First-principles data

ordered Sn0.5Ge0.5 (P6_3/mmc, hexagonal) / GGA-PBE / volume 25.1 Å³/atom
ordered In0.75Ga0.25N (P6_3mc, hexagonal), -1% biaxial strain in the (10-10) plane / GFN1-xTB (tight binding) / volume 15.9 Å³/atom
LuPtSn (P-62m, hexagonal) / PET-OMat-S (machine-learned potential) / volume 21.2 Å³/atom
Ca2InLi (Fm-3m, cubic) / PBE+D3(BJ) / volume 27.4 Å³/atom
ordered Hf0.2Zr0.8N (I4/m, tetragonal) / GGA-PBEsol / volume 11.7 Å³/atom
PrCo4B4 (P42/n) / GGA-PBE / volume 10.6 Å³/atom
HfS3SeZr (P3m1, trigonal), +3.6% biaxial strain in the (0001) plane / optB88-vdW / volume 24.3 Å³/atom
AlAs6Ga3In2 (Cm, monoclinic), +0.5% biaxial strain in the (001) plane / GGA-PBEsol / volume 24.6 Å³/atom